Simulation summary

r2SCAN with HSE06's shift predicts that glassy Si0.55H0.31N0.14 (mass density 1.885 g cm⁻³) (remark: a learned potential made the glass; this method failed a lab check: refractive index) has an index of refraction at 633 nm of 2.953.

r2SCAN with HSE06's shift predicts that glassy Ga2O3-ZnO (36.1 mol% ZnO, balance Ga2O3) (remark: a learned potential made the glass) has an index of refraction at 633 nm of 1.902.

r2SCAN with HSE06's shift gives glassy Si0.6N0.4 (mass density 2.742 g cm⁻³) (remark: a learned potential made the glass; this method failed a lab check: refractive index) an index of refraction at 633 nm of 2.963.

r2SCAN with HSE06's shift gives glassy In2O3-SnO2-Al2O3 (19.8 mol% SnO2 and 9 mol% Al2O3, balance In2O3) (remark: a learned potential made the glass) an index of refraction at 633 nm of 2.092.

r2SCAN with HSE06's shift gives glassy B0.57H0.22Si0.21 (mass density 2.141 g cm⁻³) (remark: a learned potential made the glass; this method failed a lab check: refractive index) an index of refraction at 633 nm of 3.466.

r2SCAN with HSE06's shift predicts that glassy In0.56Ga0.3Zn0.14O1.43 (remark: a learned potential made the glass) has an index of refraction at 633 nm of 2.063.

r2SCAN with HSE06's shift predicts that glassy Si0.72C0.28 (mass density 2.301 g cm⁻³) (remark: a learned potential made the glass; this method failed a lab check: refractive index) has an index of refraction at 633 nm of 3.726.

r2SCAN with HSE06's shift predicts that amorphous Sn54Ge23In23 oxide (remark: a learned potential made the glass) has an index of refraction at 633 nm of 2.017.

r2SCAN with HSE06's shift predicts that glassy Si–H (90 at.% Si and 10 at.% H, mass density 2.267 g cm⁻³) (remark: a learned potential made the glass; this method failed a lab check: refractive index) has an index of refraction at 633 nm of 4.088.

r2SCAN with HSE06's shift predicts that glassy In2O3-GeO2-Al2O3 (26.1 mol% GeO2 and 7 mol% Al2O3, balance In2O3) (remark: a learned potential made the glass) has an index of refraction at 633 nm of 2.041.

r2SCAN with HSE06's shift gives glassy ZnO-Ga2O3 (29.9 mol% Ga2O3, balance ZnO) (remark: a learned potential made the glass) an index of refraction at 633 nm of 1.945.

r2SCAN with HSE06's shift gives glassy Si0.5N0.38H0.12 (mass density 2.346 g cm⁻³) (remark: a learned potential made the glass; this method failed a lab check: refractive index) an index of refraction at 633 nm of 2.587.